DFT results

crystal	space group	system	method	remark	result
the gas-phase dissociation CHCl2I⁻ (in loosely held pieces) → CHClI⁻ + Cl	-	-	ωB97M-V//ωB97X-D3(BJ)	not checked against measurements	energy of dissociation at 0 K 3.04 eV
reaction Ta(N(CH3)2)4(NH)* → Ta(N(CH3)2)3(NH)* + N(CH3)2* on N-terminated ε-TaN(10-11)	-	-	optB88-vdW//rev-vdW-DF2	the same calculation in rev-vdW-DF2 missed its lab check; no saddle, as the path falls straight to the products	barrier along the proposed path, relative to the adsorbed reactant 0.25 eV
octafluorocyclobutane adsorbed on Si0.5Ge0.5(100)-(2×1), with one Cl on each dimer atom	-	molecular adsorption, coverage 0.82 nm⁻²	HSE06-D3//r²SCAN+rVV10	not checked against measurements; one random arrangement of the alloy	E_ads (negative for stable adsorption) -0.19 eV
2×1-reconstructed Ge(100) with both atoms of each dimer terminated by one H apiece	-	reaction Ge-H* + GeH4 → Ge-GeH3* + H2, 1.28 nm² surface unit cell	r²SCAN+rVV10	other bonds change too	H-H separation at the saddle point (bond formed in the reaction) 0.84 angstrom; Ge-Ge separation at the saddle point (bond formed in the reaction) 3.82 angstrom; shorter of the two scissile germanium–hydrogen bond distances at the transition state 2.01 angstrom; germanium–hydrogen distance in the transition state for the longer of the two such bonds broken in the reaction 2.15 angstrom; lower bound on the saddle-point imaginary frequency 451 cm⁻¹; zero-point correction to the TS energy referenced to the separated reactants 0.00 eV
orthorhombic zirconia	Pca21, #29	As at an interstitial site (As_i)	r²SCAN	the guest may have taken a host atom's site; this charge state isn't settled	arsenic Bader net charge at a total defect charge of -3 -1.25 e
unsupported 6-cation-layer (100) slab cleaved from ferroelectric o-Hf0.5Zr0.5O2 (Pca21)	-	polar along c, Hf and Zr ordered in alternate layers, after adsorption of 4 H2O on each face of the 26 Å² cell	r²SCAN+rVV10	not checked against measurements	interlayer relaxation between cation layers 1 and 2 relative to the bulk (numbered from the positive polar surface) 0.0 %; interlayer relaxation between cation layers 2 and 3 relative to the bulk (numbered from the positive polar surface) -0.1 %; interlayer relaxation between cation layers 3 and 4 relative to the bulk (numbered from the positive polar surface) 0.0 %; interlayer relaxation between cation layers 4 and 5 relative to the bulk (numbered from the positive polar surface) -0.1 %; interlayer relaxation between cation layers 5 and 6 relative to the bulk (numbered from the positive polar surface) 0.1 %
fluorinated α-Al2O3(1-102), with 8.2 terminal F and 8.2 bridging F per nm²	-	surface Al atom (bonded to 5 O and F; 3.2 Å below the surface's top heavy atom; one of 10 alike)	HSE06 ΔSCF on r²SCAN+rVV10 geometries	its lab check passed, but had no case like this; the surface is metastable, as it has a lower form; its calibration, in a metal, may not carry over	Al 2p3/2 ionization potential (IP, relative to vacuum, aligned to one experimental line) 84.69 eV
ZnTe	F-43m	interstitial Si	HSE06	a lower state may be missing; spin-orbit coupling matters here, and is left out; the guest may have taken a host atom's site; this method missed its lab check	(2-/0) CTL above the VBM 1.80 eV; (2-/0) CTL below the CBM 0.52 eV
the gas-phase dissociative electron attachment e⁻ + TeMe(NCO) → Te(NCO) + CH3⁻	-	-	r²SCAN-D4//ωB97X-D3(BJ)	not checked against measurements	thermodynamic energy threshold E_thr at 0 K 2.18 eV
hexagonal silicon carbide	P63mc, #186	Na occupying an interstitial site at a (4,2)-type single Shockley fault lying in the (0001) plane, polytype 6H, Zhdanov numbers along the outward normal of the Si face, net charge +1	PBEsol on r²SCAN geometries	not checked against measurements	energy of segregation from the guest's lower-energy side of the polar fault to its preferred site within or next to the fault (negative when bound) 0.043 eV
methylated amorphous SiO2 (a model of SiOCH), with 2.8 Si-CH3 and 1.4 OH per nm², carrying the product of O-H* + Mo(NtBu)2(NMe2)2 → O-Mo(NtBu)2(NMe2)* + HNMe2	-	reaction Mo(NtBu)2(NMe2)* + H2 → MoH(NtBu)2* + HNMe2, 1.45 nm² slab cell, gas phase at 10 Pa	transition-state theory on r²SCAN+rVV10	not checked against measurements; one patch of a glass that a learned potential made; the reference surface relaxed to a lower form; the slab may have a lower form	activation energy for reaction out of the adsorbed state from the Arrhenius equation at 250 °C 1.26 eV; log10 of the frequency factor for reaction of the adsorbed molecule in s⁻¹ at 250 °C 10.5; log10(k/s⁻¹) from the adsorbed state at 250 °C -1.6; log10 of the back-reaction rate constant in s⁻¹ at 250 °C -0.2; Arrhenius activation energy of the gaseous product's desorption step, 250 °C 1.00 eV; base-10 logarithm of the Arrhenius A factor for release of the gaseous product from the surface, in s⁻¹, at 250 °C 17.5
single Y atom on defective monolayer h-BN (free-standing, 4-atom vacancy: one B and its three first neighbours)	-	at the site where it adsorbs	r²SCAN+rVV10	-	q_Bader(Y) 1.58 e; m_Hirshfeld(Y) 0.33 μ_B; N↑ − N↓ 1 μ_B; minimum Y–B distance 2.49 angstrom; minimum Y–N distance 2.69 angstrom